Calculations on GdHfRu6B4 (Pmmm, orthorhombic) with r²SCAN yield a largest atomic magnetic moment of 7.10 Bohr magnetons, a magnetization of 0.49 T, a spin polarization ratio at the Fermi energy (absolute value) of 4 % and an energy gain of the FM state over the most stable alternative spin configuration of 4 meV per magnetic atom. With GGA-PBE, we obtain for Na2MnVF6 (P2_1/c, monoclinic) a largest atomic magnetic moment of 4.14 Bohr magnetons, a magnetization of 0.18 T and an energy gain of the FM state over the most stable alternative spin configuration of -29 meV per magnetic atom. With r2SCAN+U, we obtain for K3NiO2(O2) (P-1) (remark: the magnetic order is undecided) a largest atomic magnetic moment of 0.49 Bohr magnetons, a magnetization of 0.09 T, a spin polarization ratio at the Fermi energy (absolute value) of 100 % and an energy gain of the FM state over the most stable alternative spin configuration of 2.1 meV per magnetic atom. Calculations on V2OCl2 (I4/mmm) with r²SCAN yield a largest atomic magnetic moment of 1.97 Bohr magnetons, a magnetization of 0.00 T and an energy gain of the FM state over the most stable alternative spin configuration of -339 meV per magnetic atom.